First-principles data

At the DFT (r2SCAN) level, PtSnTe in Pca21 shows a cell volume per atom of 23 Å³ per atom.